Simulation summary

HfNbN2 (11-20) surface [P-6m2], 7.6-Å-thick slab by PBE → surface energy 2.34 J m⁻²